When the neutral V_O defect (3-fold site) in zirconium lead oxide Zr3PbO8 [I-42m] (simulation box of 24 atoms) is calculated with DFT-LDA, the calculated largest Eg near the Fermi energy is 1.292 eV and the calculated highest occupied to lowest unoccupied eigenvalue gap is 1.292 eV.
When a neutral In vacancy in InAl5PAs5 [P3m1] (48-atom cell, from the pure elements) is calculated with DFT-LDA (remark: doubtful: it includes the strain energy of another functional's geometry), the energy of formation is 3.03 eV.